Calculated properties

PW91 gives rutile manganese(II) fluoride ((001) in-plane biaxial strain of +2.4%) (remark: not the ground state) a lowest optical phonon at the zone centre (negative if imaginary) of -57.05 cm⁻¹.